compound & space group & system & functional & remark & result \\
\hline
ZnSnO$_{3}$ in non-crystalline form & - & reaction Sn-O + HF → Sn-F + H-O of one molecule with one Sn-O bond, at one 2.03 Å bond selected for low product energy, attacked Sn coordinated by 5 O, leaving O by 3 Sn, Sn–O–Sn angles of 114° and 144° to the breaking bond & r²SCAN+rVV10 & this method missed its lab check on reaction energies; a learned potential made the glass; other bonds change too; the search is unsure in glasses with a metal; the molecule splits at another bond first; the attacked bond doesn't fully break & reaction energy (from the free gas and the empty glass, negative if favourable) -1.05 eV \\
the reaction SiH3F* → SiH2F* + H* on Si-terminated ZrSi2(021) (axes c < a < b) & - & - & r²SCAN+rVV10//rev-vdW-DF2 & the same calculation in rev-vdW-DF2 missed its lab check; the barrier may be too low, as DFT didn't follow the whole path & activation barrier from the adsorbed reactant 0.26 eV; energy of the transition state relative to the gas-phase reactant -0.24 eV \\
gaseous Re(O)Me & - & name: methyloxorhenium & binary-encounter-Bethe (BEB) theory on G0W0 levels//ωB97X-D3(BJ) & not checked against measurements & electron-impact ionization rate coefficient (Maxwellian electrons, kT = 2 eV) 6.4e-16 m³/s; electron-impact ionization rate coefficient (Maxwellian electrons, kT = 3 eV) 3.8e-15 m³/s; electron-impact ionization rate coefficient (Maxwellian electrons, kT = 5 eV) 2e-14 m³/s; electron-impact ionization rate coefficient (Maxwellian electrons, kT = 10 eV) 8.7e-14 m³/s \\
Ag substituting for Ru at the Σ3 (111)[1$\bar{1}$0] symmetric tilt grain boundary in CsCl-type RuAl & - & solute coverage of 1.62 nm⁻² & r2SCAN meta-GGA & not checked against measurements; the solute's site lies off the boundary plane & segregation energy from the same sort of site in bulk RuAl (negative if bound) (most stable site) 0.30 eV \\
4H-SiC & - & Ru$_{Si}$ defect, 4H polytype, charge +1, spin 1/2, on the hexagonal site of Si, about C1 symmetry, nucleus: Si with 4 C at 1.87 to 1.91 Å, 3.11 Å from the atom with the most spin & HSE06 hybrid DFT & sensitive to the k-mesh; rough, as it's sensitive to the k-mesh; the isotropic part lacks core polarization & principal ²⁹Si hyperfine value (smallest in size) -14.3 MHz; principal ²⁹Si hyperfine value (middle in size) -14.6 MHz; principal ²⁹Si hyperfine value (largest in size) -21.7 MHz \\
an O vacancy with 2 N in place of 2 O beside it near the interface of amorphous Al2O3 on monolayer MoS2 & - & 1.5 Å into the amorphous Al2O3 from interface 1 & HSE06+D3(BJ) & one site in one model; includes a wider rearrangement of the stack; this method missed its lab check & transition level above valence band of monolayer MoS2 (+1/0) 1.39 eV \\
surface reaction CH$_{3}$CH$_{2}$I* → C$_{2}$H$_{5}$* + I* over Ru(0001) at a Me-amd coverage of 3.1 per nm² & - & 1.59 nm² cell, Me-amd: N,N'-dimethylacetamidinate & RPBE//rev-vdW-DF2 & any barrier to entering the layer is left out & energy of the transition state relative to the gas-phase reactant 1.87 eV \\
Ga-Zn-O in the amorphous phase (Ga:Zn at. ratio 1:5) & - & O atom (neighbours Ga at 1.83 Å (which has 3 O), Zn at 1.95 Å (4 O), Zn at 1.99 Å (4 O); 2.48 Å from the defect) at an O vacancy holding one H (charge 0; as H on metal; the missing O was bonded to 1 Ga and 2 Zn; nearest metals Zn at 1.8 Å, Zn at 2.1 Å, Zn at 2.7 Å, Ga at 2.7 Å and Zn at 2.8 Å) & r2SCAN meta-GGA & not checked against measurements; a learned potential made the glass; this form is never the stable one in HSE06 & isotropic ¹⁷O hyperfine coupling -83.0 MHz; principal ¹⁷O hyperfine value (smallest in size) -60.0 MHz; principal ¹⁷O hyperfine value (middle in size) -60.0 MHz; principal ¹⁷O hyperfine value (largest in size) -128 MHz \\
amorphous In-Ga oxide (In:Ga = 3:1) & - & O atom (bonded to 3 In and 1 Ga; 2.59 Å from the defect) at interstitial H (charge -1; as H on metal; nearest metals In at 1.8 Å, In at 2.3 Å, Ga at 2.4 Å, Ga at 2.6 Å and Ga at 2.9 Å) & LAK on r²SCAN geometries & such values missed their lab check; a learned potential made the glass; it may ionize in a larger cell; usually not the lowest form at this charge & quadrupole coupling C_Q of ¹⁷O -2.05 MHz \\
the reaction SiH2I2* → SiHI2* + H* on Si-terminated tetragonal MoSi2(112) precovered with 5.6 I per nm² & - & 1.24 nm² cell & harmonic transition-state theory on RPBE//rev-vdW-DF2 & the surface itself rearranges; the layer rearranges into a higher form than its reference, and a lower one may exist; the barrier may be far too high, as the path may not begin at the reactant's lowest pose; the search may have missed a lower arrangement of the layer & log10 of the backward rate constant in s⁻¹ (300 °C, per site at unit coverages) 3.0 \\
RuSi & Pm$\bar{3}$m & Os impurity, rich limits from the elemental reference phases or the onset of spontaneous vacancy formation, neglecting secondary compound phases & optB86b-vdW on r²SCAN geometries & the same calculation in r2SCAN missed its lab check; may not be converged with the cell's size; this route is in doubt & equilibrium activation energy of diffusion by Si vacancies, from its most stable site (Ru-rich) 4.46 eV; equilibrium activation energy of diffusion by Si vacancies, from its most stable site (Si-rich) 6.26 eV \\
the reaction Al(CH3)3* → Al(CH3)2* + CH3* on Al/Ni-terminated NiAl(110) precovered with 5.3 CH3 per nm² & - & 0.94 nm² cell & harmonic transition-state theory on r²SCAN+rVV10//rev-vdW-DF2 & the same calculation in rev-vdW-DF2 missed its lab check on clean surfaces' barriers; the saddle has no imaginary mode on a rigid slab & log10 of the backward rate constant in s⁻¹ (300 °C, per site at unit coverages) 7.5 \\